First-principles data

Zn4InGaO7 [P6_3/mmc, #194]; GW (G₀W₀@r2SCAN); quasi-particle pole strength at the valence band top: 0.76; quasi-particle pole strength at the conduction band bottom: 0.83
AgIn2AsTe2 [I-4m2, #119]; GW (G₀W₀@HSE06); quasi-particle pole strength at the valence band top: 0.76; quasi-particle pole strength at the conduction band bottom: 0.78